Computed values

Task: estimate the r²SCAN result for BaC2O2N2 (barium cyanate) (space group R-3c, No. 167).
Answer: barium phonon band centre 95 cm^-1, carbon phonon band centre 977 cm^-1, oxygen phonon band centre 501 cm^-1 and nitrogen phonon band centre 696 cm^-1

Task: estimate the r²SCAN result for YCuAl (space group P-62m).
Answer: yttrium phonon band centre 135 cm^-1, copper phonon band centre 138 cm^-1 and aluminum phonon band centre 238 cm^-1

Q: What does r²SCAN give for ZnSe (space group R3m)?
A: The zinc phonon band centre is 147 cm^-1 and the selenium phonon band centre is 160 cm^-1.

Task: estimate the r²SCAN result for Na3CaMg3AlF14 (space group R-3m).
Answer: sodium phonon band centre 172 cm^-1, calcium phonon band centre 210 cm^-1, magnesium phonon band centre 363 cm^-1, aluminum phonon band centre 470 cm^-1 and fluorine phonon band centre 302 cm^-1